HSE gives ordered GeS0.2Se0.4Te0.4 (No. 1) (Cm-ordered, unlike-pair fraction 40%) (remark: doubtful: it includes the strain energy of another functional's geometry) a ΔE relative to the Cm ordered structure (0% unlike pairs) of -7.566 meV per atom.